First-principles data

amorphous Si₃N₄ film surface with NH₂ and NH site densities of 4.3 and 4.3 nm⁻², respectively, reaction Ru(tmm)(CO)3 → Ru(tmm)(CO)2* + CO (Ru(tmm)(CO)3 = tricarbonyl(trimethylenemethane)ruthenium) at a full inhibitor layer of hexafluoroacetylacetone (enol) (bound by Hhfac + NH2* → C5HO2F6* + NH3; 1.7 per nm²), less one molecule per cell,, 10 Pa gas pressure, 1.16 nm² cell | transition-state theory on rev-vdW-DF2//r²SCAN+rVV10 (remark: not checked against measurements; an unconfirmed saddle; its edge-sharing tetrahedra may be unusually reactive; one patch of a glass that a learned potential made; the slab has a lower form; with estimated vibrations) | Arrhenius activation energy of the surface reaction starting from the adsorbed state at 250 °C: 1.86 eV | log10(k/s⁻¹) from the adsorbed state at 250 °C: -4.5 | log10(k_−1/s⁻¹) for the reverse step at 250 °C: 6.9 | log10 of the fraction of impinging molecules that react at 250 °C: -16.8
polar orthorhombic (Pca21) ZrO₂ with Gd on 6.25% of the cation sites and compensating vacancies on 1.56% of the O sites, (111) film under +2% biaxial strain, one quasirandom Zr₃₀Gd₂O₆₃ supercell, lowest of the unconstrained polarization-reversal paths found, 32 f.u. reversed | r²SCAN+rVV10 (remark: not checked against measurements) | energy barrier to polarisation reversal, ΔEb: 3.1 meV per formula unit
the reaction Al(CH3)Cl2* → AlCl2* + CH3* on Al/Ir-terminated IrAl(110) | harmonic transition-state theory on rev-vdW-DF2 (remark: this method missed its lab check on barriers; an earlier saddle may be higher; only an estimate, as no saddle converged) | log10(k1/s⁻¹), forward step, T = 200 °C: 11.1 | log10(k1/s⁻¹), forward step, T = 300 °C: 11.3 | log10(k1/s⁻¹), forward step, T = 400 °C: 11.4 | log₁₀(k_−1/s⁻¹), reverse step, per site with θ = 1 for each reacting adsorbate, T = 300 °C: 9.2 | log10 of the reaction probability per gas-surface collision at 300 °C: 0.0
amorphous HfO₂ surface with an OH density of 6.7 nm⁻², tetrakis(ethylmethylamido)hafnium adsorbed on a full inhibitor layer of acetylacetone (enol) (bound by Hacac + OH* → C5H7O2* + H2O; 3.3 per nm²), 1.19 nm² surface unit cell | transition-state theory on optB88-vdW//r²SCAN+rVV10 (remark: not checked against measurements; crowded by its periodic images; one patch of a glass that a learned potential made; with estimated vibrations) | log10[k_des,mol (s⁻¹)] at 150 °C: 8.9 | log10[k_des,mol (s⁻¹)] at 250 °C: 11.1 | log10[k_des,mol (s⁻¹)] at 350 °C: 12.6
Ru₂Al₃ (I4/mmm, no. 139), V_Ru–V_Al complex | r²SCAN (remark: not checked against measurements; uses lower magnetic states in which it wasn't relaxed) | activation volume of migration in the basal plane: 1.1 Å³ | Vineyard attempt frequency in the basal plane: 7.1 THz | absolute value of the imaginary vibrational frequency at the transition state for diffusion within the basal plane: 2.8 THz
graphite(0001) surface, one impact of a neutral 56 eV Ar atom, incident along the normal, aimed at a point 0.1 Å from the highest C atom, on a line that passes 0.10 Å from C at the top and 1.36 Å from C at the top, slab at 0 K, depths below the host's highest atom, negative above it | r²SCAN molecular dynamics (remark: the total energy wasn't well conserved; one trajectory, not a mean) | increase in potential energy at t = 0.8 fs: -0.03 eV | increase in potential energy at t = 4.7 fs: 0.20 eV | increase in potential energy at t = 8.7 fs: 2.30 eV | increase in potential energy at t = 12.9 fs: 11.28 eV | increase in potential energy at t = 16.7 fs: 24.08 eV | increase in potential energy at t = 18.7 fs: 24.37 eV
unsupported 2-cation-layer Hf₀.₅Zr₀.₅O₂ (111) slab cleaved from the monoclinic P21/c phase, Hf and Zr alternating plane by plane, 4 surface O swapped for 2 F apiece on each side of a cell of area 49 Å² | r²SCAN+rVV10 (remark: not checked against measurements; it may have no barrier to the lower form; only metastable) | tensile (+) or compressive (−) surface stress along the cell's 7.29 Å axis: -1.63 N/m | surface stress in the in-plane direction orthogonal to the 7.29 Å edge of the surface cell (positive values tensile): 0.34 N/m | magnitude of the surface stress fxy (x along the 7.29 Å cell edge): 0.83 N/m
gaseous Rh(HCOO)Cl2 | PBE0-D3(BJ)//ωB97X-D3(BJ) | singlet–triplet energy difference (singlet minus triplet): 29.6 kJ/mol
tetragonal (P4mm) PbTiO₃(001) sandwiched between SrO-terminated SrRuO₃(001) electrodes under short-circuit conditions, 17 cation planes thick, ending in TiO2, cubic perovskite SrRuO3 strained to fit the film, abrupt single-domain model, with Sn in place of all the outermost cations at its top interface | r²SCAN+rVV10 (remark: not checked against measurements; sensitive to spin; a band edge is near the Fermi level in r2SCAN+rVV10, so carriers may spill into the film; carriers spilled into the film in r2SCAN+rVV10, so barriers and fields reflect a pinned band edge, not the interface; such voltages were far off in lab checks, mostly with the wrong sign) | built-in voltage Vbi (top minus bottom electron barrier, D = 0): -0.19 V
gas-phase reaction GeMe3(iPr) → GeHMe3 + propene | transition-state theory on r²SCAN-D4//PBE0-D3(BJ) (remark: not checked against measurements) | log10 of the HPL rate constant k∞ in s⁻¹ at 200 °C: -28.1 | log10 of the HPL rate constant k∞ in s⁻¹ at 300 °C: -20.9 | log10 of the HPL rate constant k∞ in s⁻¹ at 400 °C: -15.8
incoming H atom adsorbed on Mo(110) with 9.1 H per nm² already on the surface, 1.75 nm² surface supercell | RPBE//rev-vdW-DF2 (remark: the same calculation in rev-vdW-DF2 missed its lab check on clean surfaces; the clean surface's cell may differ in width) | adsorption energy difference from the bare surface (positive if weaker): -0.03 eV
the reaction CH2NH* → CH2* + NH* on Si-terminated PtSi(011) (axes b < a < c) | harmonic transition-state theory on r²SCAN+rVV10//rev-vdW-DF2 (remark: the same calculation in rev-vdW-DF2 missed its lab check on barriers; the surface itself rearranges) | log₁₀(k_−1/s⁻¹), reverse step, per site with θ = 1 for each reacting adsorbate, T = 300 °C: 6.4
Al₃Sc (Pm-3m, no. 221), free-standing [110] nanowire (d = 0.55 nm), 8 atoms per unit cell, composition Al₆Sc₂ | RPBE on rescaled r²SCAN geometries | electronic density of states at the Fermi energy, N(EF): 1.04 states/(eV atom)
LaOsGe3 (I4mm), r2SCAN structure | LAK | ⟨vF⟩: 5.78 ×10⁵ m/s
[VO₃Cl]2- in aqueous media, tetrahedral, spin multiplicity 1 | B3LYP-D4/C-PCM with no outer waters | highest harmonic vibrational frequency: 905 cm⁻¹
wurtzite AlN (P63mc), interstitial C, charge +3, spin 1/2, about C3v symmetry, nucleus: N with 4 Al at 1.83 to 1.91 Å, 3.41 Å from the atom with the most spin, mean of 3 alike | HSE06 (remark: this charge is never the stable one; a lower, rearranged state exists) | isotropic part of the nitrogen-14 hyperfine tensor: 2.02 MHz | b(¹⁴N) in A∥ = a + 2b: 0.40 MHz | ¹⁴N nuclear quadrupole coupling constant: 0.15 MHz | η: 0.67 | integrated spin magnetization in the atom's Voronoi volume: 0.006 electrons | integrated s spin density inside the atomic PAW sphere: 0.001 electrons